DFT results

According to PBEsol+D3, a free-standing 2D crystal of Sn$_{4}$S$_{5}$Se$_{3}$ (both in-plane lattice constants changed by +2.4%) (remark: doubtful) has an ionization potential of 6.38 eV.

According to DFT (PBEsol), a free-standing 2D crystal of BiSb$_{3}$Se$_{6}$ has an ionization potential of 5.50 eV.

At the HSEsol level, a free-standing 2D crystal of tungsten diselenide shows an ionization potential of 5.58 eV.

According to DFT (PBEsol), a free-standing 2D crystal of CdMg$_{3}$O$_{4}$ (remark: doubtful) has an ionization potential of 4.93 eV.

According to HSE06@PBE, a free-standing 2D crystal of In$_{3}$AlGa$_{2}$Se$_{6}$ (remark: doubtful) has an ionization potential of 6.58 eV.

At the PW91 level, a free-standing 2D crystal of molybdenum disulfide (+1.5% uniaxial strain along the shortest lattice vector) shows an ionization potential of 5.96 eV.

At the revPBE level, a free-standing 2D crystal of gallium trichloride (cell parameters taken from ScCl$_{3}$) shows an ionization potential of 8.06 eV.

At the revPBE+D3(BJ) level, a free-standing 2D crystal of LaOBiS$_{2}$ (both in-plane lattice constants changed by +1.6%) shows an ionization potential of 5.24 eV.

According to rev-vdW-DF2, a free-standing 2D crystal of PtPdS$_{4}$ (both in-plane lattice constants changed by +3%) has an ionization potential of 6.18 eV.

At the HSE06@PBE level, a sheet of BiInSe3 (+3.6% uniaxial strain in its plane, at right angles to a shortest lattice vector) shows an ionization potential of 6.14 eV.

According to r2SCAN meta-GGA, a free-standing 2D crystal of SbAlSe$_{2}$Te (cell parameters taken from SbScSe$_{2}$Te) (remark: doubtful) has an ionization potential of 5.46 eV.

At the r2SCAN meta-GGA level, a free-standing 2D crystal of zirconium molybdate (both in-plane lattice constants changed by +1%) shows an ionization potential of 9.16 eV.